formula, space group, theory, result
Ga4SnSb2Se, I-42m, GGA-PBEsol, "C44 35.00 GPa; Poisson's ratio (Voigt–Reuss–Hill average) 0.262; longitudinal wave speed cL in a polycrystal 3.992 km s⁻¹; speed of sound (shear waves, polycrystal) 2.267 km s⁻¹; Debye temperature derived from elastic moduli 248.3 K"
CaAuZn2Pb, I4mm, MACE-MPA-0 (machine-learned potential), C44 15.31 GPa; Poisson's ratio (Voigt–Reuss–Hill average) 0.379